Compound; Symmetry; Case; Theory; Remark; Result
monoclinic Ba3CaTe4; #13; selenium dopant on a tellurium site (Se_{Te}) (next to 4 Ba and 2 Ca), dopant: Se, 12.5%; HSE06; -; "theoretical largest energy gap near the Fermi level 2.327 eV; theoretical energy gap between occupied and unoccupied states 2.327 eV"
monoclinic CN3Ti4; #13; -; PBEsol; -; theoretical electronic band gap 0.00 eV
MnSbTe; P3m1; sheet, 1 layer; r²SCAN+rVV10; -; cleavage energy 0.60 J/m^2
URuB4; Cmmm; neutral U vacancy, 24-atom cell; PBEsol; -; "DOS within ~0.4 eV of E_F 0.711 states/eV per atom; spin polarisation of the electronic states near the Fermi level 24.56 %; net spin magnetic moment per cell 2.172 μ_B; largest on-site spin moment 0.820 μ_B"
1T-Se2Ti; -; calcium dopant on a titanium site (Ca_{Ti}), 1-in-9 replacement; HSE06; -; DOS within ~0.4 eV of E_F 0.222 states/eV per atom
CaMgY2; P4/mmm; (110) surface, 10.6 Å film; HSE12s; doubtful: it includes the strain energy of another functional's geometry; surface energy σ 0.83 J/m^2
hexagonal AtOTl3; #194; -; PBEsol; -; "C13 11.26 GPa; C33 55.82 GPa; C44 11.28 GPa; ν (Hill average) 0.267; aggregate compressional wave velocity V_P 2.065 km/s; isotropic aggregate V_S 1.164 km/s"
AgCu2; P-3m1; (11-20) surface, 4.0 Å film; SG4; doubtful: the k-mesh, or the interpolation on it, may be too coarse; DOS within ~0.2 eV of E_F 0.305 states/eV per atom
(010) orthorhombic Cu2GeSe2Te surface; #44; 11.9 Å slab; HSE06; -; theoretical electronic band gap 0.64 eV
(001) orthorhombic CSi3 surface; #63; 5.0 Å slab; Tersoff (force field); doubtful: the cell isn't fully relaxed; surface energy σ 1.42 J/m^2
(101) tetragonal BaCaPb surface; #129; 4.4 Å slab; HISS; -; EA 2.10 eV
GeSiN2O; Pc; F substituting for O (next to 1 Ge and 1 Si), 1 in 8; r2SCAN; -; substitution energy E_sub 1.32 eV
(001) orthorhombic CoPSe surface; #61; 16.6 Å slab; r²SCAN+rVV10; -; EA 4.61 eV
(100) orthorhombic NbRu2Ta2W surface; #65; 4.4 Å slab; WC; doubtful: it includes the strain energy of another functional's geometry; surface energy σ 2.78 J/m^2
monoclinic Al7As5Sb2; #8; neutral arsenic vacancy (V_{As}) (site 3 of 3), 28-atom supercell; HSE06; -; theoretical energy gap between occupied and unoccupied states 0.000 eV
Al6PAs5; Cm; -; PBEsol; -; bulk modulus B 75 GPa